DFT results

When an O atom (bonded to 1 P at 1.61 Å and 1 Si at 1.63 Å with an angle of 152°; bonded to the added P; 1.8 Å into the amorphous SiO2 from the interface) at a Si dangling bond (backed by two O and one Si) with P in place of the Si (charge 0; 1.5 Å into the amorphous SiO2 from the interface) in a stack of film of SiO<sub>2</sub> on (110) Si<sub>0.75</sub>Ge<sub>0.25</sub> fully strained to Si is calculated with r2SCAN ΔSCF on HSE06 geometries (remark: atoms' shifts narrowly missed their lab check; one small model of the interface), the core-level O 1s binding-energy shift (relative to the same atom without the defect) is 0.14 eV. When outward diffusion of H at the Mo(110) surface (the most weakly bound atom of an adsorbed layer of 10.7 H atoms/nm² (6 per cell), with the others left on the surface, from its most stable site 2.15 to 4.3 Å deep to that up to 2.15 Å deep) is calculated with BEEF-vdW on rescaled rev-vdW-DF2 geometries (remark: not checked against measurements; not the effective barrier, as the route passes a lower minimum that would trap the atom), the energy of the saddle point relative to the starting site (without zero-point energy) is 0.32 eV. We ran transition-state theory on HSE06-D3(BJ)//r2SCAN+rVV10 on the etch step (*Si)SiCl3 + Br(g) → *Si• + SiBrCl3(g) (Br• breaking the last Si-Si back bond; once the site has reacted with 2 Cl2) on Si(100) 2×1 with both atoms of every dimer bearing one Cl (1.18 nm² slab cell) (remark: this method missed its lab check on barriers; a lower path may exist; includes the strain of a crowded layer; semilocal DFT tends to lower or remove radicals' barriers; without the halogen atom's spin-orbit coupling) and found that its log10 of the rate of crossing the barrier in s⁻¹ (from the gas at 1 Torr, per free site, 25 °C) is -4.1, its log10 of the rate of crossing the barrier in s⁻¹ (from the gas at 1 Torr, per free site, 250 °C) is -0.5 and its log10 of the rate of crossing the barrier in s⁻¹ (from the gas at 1 Torr, per free site, 600 °C) is 1.5. When a freestanding Hf<sub>0.5</sub>Zr<sub>0.5</sub>O<sub>2</sub> membrane with (100) faces and 6 cation layers, derived from the polar oIII polymorph (Pca2_1) (polar axis: c, ordering: alternate Hf and Zr planes, adsorbate loading per face: 2 NH<sub>3</sub> per 26 Å²) is calculated with r2SCAN+rVV10 (remark: not checked against measurements; sensitive to the arrangement of H), the vacuum level at the polarization's positive face minus that at its negative face is -0.31 eV. We ran r²SCAN on an O atom (bonded to 1 In and 3 Zn; to 5 Zn without the defect; 3.77 Å from the defect) at interstitial H (charge -1; as a hydroxyl; nearest metals Zn at 2.5 Å, Zn at 2.5 Å, In at 2.7 Å, In at 2.9 Å and Zn at 3.0 Å) in a-InZnO (In:Zn = 1:2) (remark: not checked against measurements; a learned potential made the glass; it may ionize in a larger cell; metals trap two of the electrons, and in HSE06 such forms are almost never as stable as charge +1; includes a lasting rearrangement of the glass; without the cell's charged background, about 0.2 eV higher per unit of positive charge; with the core hole its sign may differ) and found that its initial-state O 1s binding-energy shift (relative to its element's mean in the defect-free film) is 0.02 eV and its initial-state O 1s binding-energy shift (relative to the same atom without the defect) is -0.55 eV. When an O atom (of a hydroxyl; neighbours Zn at 1.89 Å (which has 2 O), Zn at 1.97 Å (4 O); H at 0.984 Å; 0.98 Å from the defect) at interstitial H (charge -1; as a hydroxyl; nearest metals Zn at 2.3 Å, Zn at 2.4 Å, Ga at 2.6 Å, Zn at 2.9 Å and Ga at 2.9 Å) in a-GaZnO (Ga:Zn = 1:1) is calculated with r²SCAN (remark: not checked against measurements; a learned potential made the glass; metals trap two of the electrons; includes a lasting rearrangement of the glass; without the cell's charged background, about 0.2 eV higher per unit of positive charge; with the core hole its sign may differ), the initial-state O 1s binding-energy shift (relative to its element's mean in the defect-free film) is 0.41 eV and the initial-state O 1s binding-energy shift (relative to the same atom without the defect) is 0.42 eV. When Ge on Zr's site next to Ti on Zr's site in monoclinic ZrO2 [P21/c] (charge -2) is calculated with r²SCAN, the Bader charge of O (one atom 4.4 Å from the defect's centre) is -1.31 e, the Bader charge of Zr (one atom 5.2 Å from the defect's centre) is 2.67 e and the Bader charge of O (one atom 6.1 Å from the defect's centre) is -1.30 e. When the aqueous oxidation of the Si-Si bond of SiF3-SiH2CH3 (a cluster model of carbon-doped silicon) by H2O2 (3 additional explicit water molecules, 1 M etchant, stepwise oxidation) is calculated with ωB97M-V/SMD//B3LYP-D4 (remark: this method missed its lab check), the Gibbs energy of the reactant complex relative to the separated reactants (25 °C) is 27.1 kJ/mol, the Gibbs energy of the intermediate relative to the separated reactants (adduct, 25 °C) is 38.4 kJ/mol, the Gibbs energy of the second transition state relative to the separated reactants (Si-O forms, Si-Si breaks, O-O breaks and H transfer, 25 °C) is 71.1 kJ/mol and the Gibbs energy of the product complex relative to the separated reactants (25 °C) is -533.9 kJ/mol. We ran harmonic transition-state theory on optB88-vdW//rev-vdW-DF2 on the reaction NH3* + O* → NH2* + OH* on Ru(10-15) precovered with 8.9 O per nm² (1.35 nm² cell) (remark: the same calculation in rev-vdW-DF2 missed its lab check on clean surfaces' barriers; the layer rearranges into a higher form than its reference, and a lower one may exist; the search may have missed a lower arrangement of the layer) and found that its log10 of the forward rate constant in s⁻¹ (200 °C, per site at unit coverages) is 0.6, its log10 of the forward rate constant in s⁻¹ (300 °C, per site at unit coverages) is 2.8 and its log10 of the forward rate constant in s⁻¹ (400 °C, per site at unit coverages) is 4.3. We ran HISS on an N dangling bond (backed by three Ga) with S in place of the N near the interface of SiO2 on the polar faces of Al0.25Ga0.75N (1.1 Å into the Al0.25Ga0.75N from interface 2, the N face, (000-1), of Al0.25Ga0.75N against SiO2) (remark: one site in one model; not checked against measurements) and found that its passivation reaction energy (negative if exothermic) exchanging atoms with orthorhombic S8 and N2 molecules (Fermi level at mid-gap of Al0.25Ga0.75N) is -0.94 eV. When a Zn atom (bonded to 4 O; 3.38 Å from the defect) at interstitial H (charge +1; as a hydroxyl; nearest metals Zn at 2.4 Å, Zn at 2.5 Å, Zn at 2.6 Å, Zn at 2.8 Å and Zn at 2.8 Å) in amorphous Ga-Zn oxide (Ga:Zn = 1:5) is calculated with r²SCAN (remark: such values missed their lab check; a learned potential made the glass), the quadrupole coupling C_Q of ⁶⁷Zn is 30.3 MHz and the field-gradient asymmetry η is 0.15. We ran HSEsol on La-site Ca complexed with Al-site Hf in rhombohedral AlLaO<sub>3</sub> (lowest-energy configuration for each charge state) (remark: rough, as the host's stress is far from linear; depends on the cell's size; not checked against measurements) and found that its pressure coefficient of the transition level's height above the valence band (+1/0) is -7 meV/GPa and its pressure coefficient of the transition level's depth below the conduction band (+1/0) is -4 meV/GPa. When the etch step *NbF + *F → NbF2(g) (the Nb is an adatom, and takes F from the terrace) on F-covered Nb(110) (3.3 F atoms per nm² on the terrace) (1.23 nm² slab cell) is calculated with r2SCAN+rVV10 (remark: not checked against measurements; a higher saddle may lie on the way; the open-shell product is less sure), the overall barrier (largest rise from any state to a later one, desorption included) is 4.55 eV. When Si on Hf's site near the interface of orthorhombic Hf0.5Zr0.5O2(100) on amorphous SiO2 (0.1 Å into the amorphous SiO2 from interface 1, at a site bonded to 6 O, Fermi level at the VBM of orthorhombic Hf0.5Zr0.5O2, against Si and hcp Hf) is calculated with HSE06 (remark: one site in one model; includes a wider rearrangement of the stack; not converged with the cell's size; a hybrid's energy for a metal is a doubtful reference; not checked against measurements), the formation energy (charge 0) is 2.64 eV, the formation energy (charge -1) is 8.14 eV and the formation energy (charge -2) is 12.73 eV. When an S atom (in C2H5S; bonded to C, and to 3 W of the surface) of reacted EtSH (split into C2H5S (on W) and H (on W)) on (110) surface of tungsten with a 2×1 superstructure of oxygen in threefold hollows at half-monolayer coverage (adsorption density 0.88 nm⁻²) is calculated with r2SCAN ΔSCF on r2SCAN+rVV10 geometries (remark: not checked against measurements; other products may be lower), the core-level S 2p3/2 binding-energy shift (relative to S bonded to H and C in gaseous EtSH, after adding the adsorbate-free surface's work function) is -1.61 eV, the initial-state part of the S 2p3/2 shift (relative to S bonded to H and C in gaseous EtSH, after adding the adsorbate-free surface's work function) is 1.98 eV and the final-state (screening) part of the S 2p3/2 shift (relative to S bonded to H and C in gaseous EtSH, after adding the adsorbate-free surface's work function) is -3.59 eV. We ran LC-ωPBE-D3(BJ)/SMD//B3LYP-D4 on the reaction of H<sub>3</sub>O⁺(aq) with the GeO model cluster Ge(OH)-OGeOH that hydrolyzes the Ge–O bond (3 added explicit waters, c(etchant) = 1 mol/L, associative path instead of the lowest path located) (remark: this method missed its lab check) and found that its Gibbs energy barrier at 25 °C (largest rise from the reactants or any minimum reached first) is 32.4 kJ/mol.